Calculated properties

S on N's site in β-Si3N4 in P63/m (charge +1, C3h symmetry) was studied in PBEsol at r2SCAN's lattice, where its ⟨d(S–Si)⟩ over 3 Si neighbors of the defect S equals 2.097 Å.